compound	case	method	result
isolated system of one neutral magnesium atom and one neutral indium atom	lowest electronic state identified	scalar-relativistic r2SCAN	HOMO energy at 1.8 Å -4.34 eV; HOMO energy at 2 Å -4.16 eV; HOMO energy at 2.2 Å -3.90 eV; HOMO energy at 2.4 Å -3.69 eV; HOMO energy at 2.6 Å -3.52 eV; HOMO energy at 2.8 Å -3.38 eV
isolated system of one neutral lithium atom and one neutral zirconium atom	lowest electronic state identified	scalar-relativistic r2SCAN	HOMO energy at 2.4 Å -3.14 eV
isolated system of one neutral rhodium atom and one neutral cesium atom	lowest electronic state identified	scalar-relativistic r2SCAN	HOMO energy at 1.4 Å -5.89 eV; HOMO energy at 1.5 Å -5.62 eV; HOMO energy at 1.6 Å -5.20 eV; HOMO energy at 1.8 Å -4.10 eV; HOMO energy at 2 Å -3.34 eV; HOMO energy at 2.2 Å -2.78 eV
an isolated pair of neutral P and Cu atoms	lowest electronic state found	scalar-relativistic r2SCAN	HOMO energy at 0.5 Å -6.46 eV; HOMO energy at 0.6 Å -6.51 eV; HOMO energy at 0.7 Å -6.42 eV; HOMO energy at 0.8 Å -6.22 eV; HOMO energy at 0.9 Å -5.74 eV; HOMO energy at 1 Å -5.36 eV
isolated system of one neutral bromine atom and one neutral iodine atom	lowest electronic state identified	scalar-relativistic r2SCAN	HOMO energy at 2.2 Å -6.34 eV; HOMO energy at 2.4 Å -6.67 eV
isolated system of one neutral calcium atom and one neutral indium atom	lowest electronic state identified	scalar-relativistic r2SCAN	HOMO energy at 2 Å -3.61 eV; HOMO energy at 2.2 Å -3.73 eV; HOMO energy at 2.4 Å -3.62 eV; HOMO energy at 2.6 Å -3.41 eV; HOMO energy at 2.8 Å -3.58 eV
isolated system of one neutral nitrogen atom and one neutral rubidium atom	lowest electronic state identified	scalar-relativistic r2SCAN	HOMO energy at 0.15 Å -4.11 eV; HOMO energy at 0.2 Å -4.06 eV; HOMO energy at 0.25 Å -3.89 eV; HOMO energy at 0.3 Å -4.68 eV; HOMO energy at 0.35 Å -4.40 eV; HOMO energy at 0.4 Å -4.09 eV
isolated system of one neutral potassium atom and one neutral bromine atom	lowest electronic state identified	scalar-relativistic r2SCAN	HOMO energy at 0.5 Å -3.97 eV; HOMO energy at 0.6 Å -3.83 eV; HOMO energy at 0.7 Å -4.36 eV; HOMO energy at 0.8 Å -3.72 eV; HOMO energy at 0.9 Å -2.43 eV; HOMO energy at 1 Å -2.73 eV
an isolated pair of neutral I and Ta atoms	lowest electronic state found	scalar-relativistic r2SCAN	HOMO energy at 0.4 Å -5.23 eV; HOMO energy at 0.45 Å -4.77 eV; HOMO energy at 0.5 Å -5.44 eV; HOMO energy at 0.6 Å -4.74 eV; HOMO energy at 0.7 Å -4.36 eV; HOMO energy at 0.8 Å -4.23 eV
isolated system of one neutral vanadium atom and one neutral cesium atom	lowest electronic state identified	scalar-relativistic r2SCAN	HOMO energy at 0.7 Å -3.57 eV; HOMO energy at 0.8 Å -4.62 eV; HOMO energy at 0.9 Å -4.50 eV; HOMO energy at 1 Å -4.13 eV; HOMO energy at 1.1 Å -3.76 eV; HOMO energy at 1.2 Å -3.41 eV
an isolated pair of neutral Sc and Au atoms	lowest electronic state found	scalar-relativistic r2SCAN	HOMO energy at 1.3 Å -3.61 eV; HOMO energy at 1.4 Å -3.63 eV; HOMO energy at 1.5 Å -3.44 eV; HOMO energy at 1.6 Å -3.24 eV; HOMO energy at 1.8 Å -2.64 eV; HOMO energy at 2 Å -2.86 eV
Li–Li pair (neutral atoms, isolated)	lowest electronic state identified	scalar-relativistic r2SCAN	HOMO energy at 0.6 Å -4.03 eV; HOMO energy at 0.7 Å -3.96 eV; HOMO energy at 0.8 Å -3.88 eV; HOMO energy at 0.9 Å -3.79 eV; HOMO energy at 1 Å -3.69 eV; HOMO energy at 1.1 Å -3.57 eV
isolated system of one neutral titanium atom and one neutral bismuth atom	lowest electronic state identified	scalar-relativistic r2SCAN	HOMO energy at 1.3 Å -4.37 eV; HOMO energy at 1.4 Å -3.92 eV; HOMO energy at 1.5 Å -3.36 eV; HOMO energy at 1.6 Å -3.93 eV; HOMO energy at 1.8 Å -4.10 eV; HOMO energy at 2 Å -4.10 eV
isolated system of one neutral neon atom and one neutral rhenium atom	lowest electronic state identified	scalar-relativistic r2SCAN	HOMO energy at 2 Å -4.45 eV; HOMO energy at 2.2 Å -4.48 eV; HOMO energy at 2.4 Å -4.56 eV; HOMO energy at 2.6 Å -4.64 eV; HOMO energy at 2.8 Å -4.72 eV; HOMO energy at 3 Å -4.78 eV
an isolated pair of neutral He and Rb atoms	lowest electronic state found	scalar-relativistic r2SCAN	HOMO energy at 0.07 Å -3.75 eV; HOMO energy at 0.1 Å -3.70 eV; HOMO energy at 0.125 Å -3.63 eV; HOMO energy at 0.15 Å -3.53 eV; HOMO energy at 0.2 Å -3.53 eV; HOMO energy at 0.25 Å -3.60 eV
an isolated pair of neutral Mn and Au atoms	lowest electronic state found	scalar-relativistic r2SCAN	HOMO energy at 1.3 Å -3.63 eV; HOMO energy at 1.4 Å -3.55 eV; HOMO energy at 1.5 Å -3.11 eV; HOMO energy at 1.6 Å -3.60 eV; HOMO energy at 1.8 Å -4.11 eV; HOMO energy at 2 Å -4.40 eV
isolated system of one neutral zinc atom and one neutral indium atom	lowest electronic state identified	scalar-relativistic r2SCAN	HOMO energy at 0.7 Å -5.48 eV; HOMO energy at 0.8 Å -6.15 eV; HOMO energy at 0.9 Å -5.86 eV; HOMO energy at 1 Å -5.07 eV; HOMO energy at 1.1 Å -5.62 eV; HOMO energy at 1.2 Å -5.43 eV
isolated system of one neutral selenium atom and one neutral mercury atom	lowest electronic state identified	scalar-relativistic r2SCAN	HOMO energy at 0.35 Å -4.38 eV; HOMO energy at 0.4 Å -4.25 eV; HOMO energy at 0.45 Å -2.99 eV; HOMO energy at 0.5 Å -3.36 eV; HOMO energy at 0.6 Å -2.92 eV; HOMO energy at 0.7 Å -3.06 eV
isolated system of one neutral iridium atom and one neutral lead atom	lowest electronic state identified	scalar-relativistic r2SCAN	HOMO energy at 1 Å -4.84 eV; HOMO energy at 1.1 Å -5.09 eV; HOMO energy at 1.2 Å -4.63 eV; HOMO energy at 1.3 Å -4.10 eV; HOMO energy at 1.4 Å -3.77 eV; HOMO energy at 1.5 Å -4.41 eV
an isolated pair of neutral Ar and Cs atoms	lowest electronic state found	scalar-relativistic r2SCAN	HOMO energy at 0.25 Å -3.83 eV; HOMO energy at 0.3 Å -4.13 eV; HOMO energy at 0.35 Å -4.00 eV; HOMO energy at 0.4 Å -3.83 eV; HOMO energy at 0.45 Å -4.47 eV; HOMO energy at 0.5 Å -4.02 eV
isolated system of one neutral potassium atom and one neutral xenon atom	lowest electronic state identified	scalar-relativistic r2SCAN	HOMO energy at 0.25 Å -3.48 eV; HOMO energy at 0.3 Å -4.00 eV; HOMO energy at 0.35 Å -4.28 eV; HOMO energy at 0.4 Å -3.90 eV; HOMO energy at 0.45 Å -4.38 eV; HOMO energy at 0.5 Å -4.08 eV
an isolated pair of neutral Cs and Bi atoms	lowest electronic state found	scalar-relativistic r2SCAN	HOMO energy at 0.9 Å -3.16 eV; HOMO energy at 1 Å -3.26 eV; HOMO energy at 1.1 Å -3.61 eV; HOMO energy at 1.2 Å -3.84 eV; HOMO energy at 1.3 Å -3.95 eV; HOMO energy at 1.4 Å -4.00 eV
an isolated pair of neutral Cl and Cu atoms	lowest electronic state found	scalar-relativistic r2SCAN	HOMO energy at 0.5 Å -3.05 eV; HOMO energy at 0.6 Å -5.69 eV; HOMO energy at 0.7 Å -6.03 eV; HOMO energy at 0.8 Å -6.44 eV; HOMO energy at 0.9 Å -6.83 eV; HOMO energy at 1 Å -7.12 eV
isolated system of one neutral neon atom and one neutral lead atom	lowest electronic state identified	scalar-relativistic r2SCAN	HOMO energy at 1.2 Å -4.15 eV; HOMO energy at 1.3 Å -3.97 eV; HOMO energy at 1.4 Å -3.88 eV; HOMO energy at 1.5 Å -3.84 eV; HOMO energy at 1.6 Å -3.84 eV; HOMO energy at 1.8 Å -3.88 eV